DFT-r2SCAN gives an O atom (bonded to 3 Ga; 2.68 Å from the defect) at an O vacancy (charge +2; the missing O was bonded to 3 Ga; nearest metals Ga at 1.9 Å, Ga at 2.1 Å, Ga at 2.4 Å, Ga at 3.5 Å and Ga at 3.5 Å) in a-Ga2O3 (remark: not checked against measurements; a learned potential made the glass; without the cell's charged background, about 0.2 eV higher per unit of positive charge; with the core hole its sign may differ) an initial-state O 1s binding-energy shift (relative to its element's mean in the defect-free film) of 0.19 eV and an initial-state O 1s binding-energy shift (relative to the same atom without the defect) of 0.40 eV.
DFT-r2SCAN predicts that a pair made of B substituting for Si and Sc substituting for Si in 4H-SiC in #186 (4H polytype, charge 0, on the Si site with 4 C at 1.88 to 1.89 Å, atom: Sc with 5 C at 2.11 to 2.90 Å, part of the defect) has a Bader charge of Sc (ground state) of 1.73 e.
HSE06 on r2SCAN geometries gives an H atom (neighbours In at 1.84 Å (which has 4 O), In at 1.94 Å (5 O); nearest O at 2.70 and 2.71 Å; H at 2.29 Å) at an O vacancy holding two H (charge 0; as two H on metals; the missing O was bonded to 2 In and 2 Zn; nearest metals In at 2.1 Å, Zn at 2.3 Å, In at 2.4 Å, Zn at 2.6 Å and Zn at 3.7 Å) in amorphous oxide with a metal composition of In:Ga:Zn = 5:1:3 (remark: such values missed their lab check, which had only other elements; a learned potential made the glass) a quadrupole coupling C_Q of ²H of 0.065 MHz and a field-gradient asymmetry η of 0.17.
DFT-r2SCAN predicts that an O atom (bonded to 3 Ga at 1.82 to 1.92 Å) in amorphous In-Ga oxide (In:Ga = 1:5) (defect-free, quenched sample 6) (remark: such values missed their lab check; a learned potential made the glass) has a quadrupole coupling C_Q of ¹⁷O of 4.06 MHz and a field-gradient asymmetry η of 0.38.